Computed values

r²SCAN on r²SCAN+rVV10 geometries gives a surface Ge atom (bonded to 4 Ge, and to Ru of the adsorbate; 1.9 Å below the adsorbate-free surface's top heavy atom) beside intact adsorbed Ru(EtCp)2 on bare (100)-oriented germanium surface with asymmetric dimers in a primitive (2×2) pattern (coverage 0.78 per nm²) (remark: partly dissociated, with a bond stretched by over 18%) a Bader charge of Ge (ground state) of -0.10 e and a Bader charge of Ge (with the core hole, counting its charge) of -0.41 e.
r2SCAN predicts that Ge interstitial migration in zirconium silicide ZrSi2 (space group Cmcm) (axes c < a < b) has a Bader charge of Ge (in the lowest state) of -0.63 e, a magnetic moment of Ge (in the lowest state) of 0 μB, a relaxation volume (in the lowest state) of 17.6 Å³, a shortest Ge-Si distance (in the lowest state) of 2.51 Å and a shortest Ge-Zr distance (in the lowest state) of 2.81 Å.
r2SCAN predicts that an extra germanium atom in amorphous SiO2 with an OH content of one group per six Si atoms (charge 0, mean over cells' lowest sites) (remark: the glass is a bond-switching model) has a Bader charge of Ge of 1.32 e and a net spin moment of 0.0 μB.
r2SCAN predicts that decohesion at a (111) layer of germanium atoms substituting for silicon in Si (space group Fd-3m) (3.9 Ge per nm² or 1 per 2 primitive cells of the plane, neutral cell, cut between atomic planes 2.36 Å apart, with Ge on the relaxed surface after cleaving) has a Bader charge of Ge of -0.20 e, a shortest Ge-Si distance of 2.349 Å and a height of Ge above the outermost host atom of 0.74 Å.
r²SCAN on r²SCAN+rVV10 geometries predicts that a surface Ge atom (bonded to 3 Si, and to Ga of the adsorbate; 0.3 Å below the adsorbate-free surface's top heavy atom) beside reacted GaEt3 (split into C4H10Ga (on Ge) and C2H5 (on Si)) on p(2×2) asymmetric-dimer phase of clean Si0.5Ge0.5(100) (coverage 0.82 per nm²) (remark: one random arrangement of the alloy; other products may be lower) has a Bader charge of Ge (ground state) of -0.37 e and a Bader charge of Ge (with the core hole, counting its charge) of -0.94 e.